First-principles data

Within HSE06+D3, an isolated sheet of orthorhombic AlInS₃ (#36) (3L) is found to have a calculated E_gap of 3.2 eV.
The (100) surface of Ta8Sn (I4/mmm) (19.6 Å film) was studied in HSE06, where its calculated E_gap equals 0.0 eV.
A (101̄0) slab of trigonal Mo₃V₂Nb₄ (#164) (3.9 Å thick film) was studied in HSE06, where its calculated E_gap equals 0.0 eV.
A (110) slab of cubic AlLa₂Mg (#225) (8.1 Å thick film) was studied in PBEsol, where its calculated E_gap equals 0.0 eV.
Within HSE06, cubic NiUBa₂O₆ (#225) is found to have a calculated E_gap of 3.4 eV.
Within HSE06, cubic Pb₃ZnSe₄ (#221) is found to have a calculated E_gap of 0.0 eV.
Within HSE12, a (100) slab of tetragonal SnNb₈ (#139) (9.8 Å thick film) is found to have a calculated E_gap of 0.0 eV.
monoclinic Mo₃TaSeS₅Te₂ (#8) was studied in rVV10, where its calculated E_gap equals 0.0 eV.
orthorhombic In₅Ge (#65) was studied in HSE06, where its calculated E_gap equals 0.0 eV.
Within rVV10, a (101̄0) surface slab of AlSiO₃ (thickness t ≈ 8 Å (ordered-cell indices), Se substitution at the outermost O sites) is found to have a calculated E_gap of 2.2 eV.
Within LDA, a (100) slab of tetragonal SnLaSe (#129) (16.7 Å thick film) is found to have a calculated E_gap of 0.0 eV.
tetragonal Cd₂GeSe₄ (#121) was studied in HSE06, where its calculated E_gap equals 2.3 eV.
monoclinic Ag₃Ca₂BaO₆ (#12) was studied in LAK, where its calculated E_gap equals 0.0 eV.
A (100) surface slab of Sn₂InNi₂ (~9 Å thick ({100} of the parent tetragonal lattice), outermost Sn replaced by Bi) was studied in HSE06, where its calculated E_gap equals 0.0 eV.
CeSi2 (I41/amd) was studied in HSE06, where its calculated E_gap equals 0.0 eV. Experimentally, CeSi2 (I41/amd) has a band gap of 0 eV (ThSi2 type, a metal, no gap).
A (110) slab of cubic ZnMoZrHf (#216) (7.0 Å thick film) was studied in HSEsol+SOC, where its calculated E_gap equals 0.0 eV.
Within r²SCAN+D4, a (110) slab of tetragonal ordered Mg₀.₂Cd₀.₈O (#139) (4.6 Å thick film) is found to have a calculated E_gap of 0.6 eV.
A (112̄0) slab of hexagonal HfNbCSn (#186) (8.1 Å thick film) was studied in r²SCAN+SOC, where its calculated E_gap equals 0.0 eV.
Within HSE06, the (110) surface of TiPdZnAl (F-43m) (6.5 Å film) is found to have a calculated E_gap of 0.0 eV.
Within HSE06, a (010) slab of monoclinic ordered Tl₂S₀.₅Se₀.₅ (#12) (8.7 Å thick film) is found to have a calculated E_gap of 0.9 eV.
Within r²SCAN, the (110) surface of Y2CuO4 (Cmce) (7.4 Å film) is found to have a calculated E_gap of 0.0 eV.
Within r²SCAN, a (101̄1) slab of rhombohedral PdCo₄ (#166) (8.8 Å thick film) is found to have a calculated E_gap of 0.0 eV.
trigonal ZnMo₂ (#164) was studied in PBEsol+DMFT, where its calculated E_gap equals 0.0 eV.
Within r²SCAN+rVV10, monoclinic PdGeS₄ (#10) is found to have a calculated E_gap of 0.7 eV.
A (100) slab of monoclinic ordered In₂S₁.₅Se₁.₅ (#5) (4.9 Å thick film) was studied in HSE06, where its calculated E_gap equals 1.5 eV.
Within PBEsol, cubic MgSc₃O (#221) is found to have a calculated E_gap of 0.0 eV.
Within GLLB-SC, orthorhombic PbSrBaF₆ (#44) is found to have a calculated E_gap of 8.3 eV.
tetragonal Rh₄TiMg₃ (#123) was studied in PBEsol, where its calculated E_gap equals 0.0 eV.
Cs2Sb2Al2O7 (P-3m1) was studied in LDA, where its calculated E_gap equals 3.4 eV.
Within HSE06, rhombohedral NiSrH₆ (#166) is found to have a calculated E_gap of 3.1 eV.
Within r²SCAN+SOC, a (010) slab of orthorhombic AlInSr₃Si₂ (#44) (7.2 Å thick film) is found to have a calculated E_gap of 0.0 eV.
Within PBEsol, a (101) surface slab of GaPt₃ (approximately 9 Å thick) is found to have a calculated E_gap of 0.0 eV.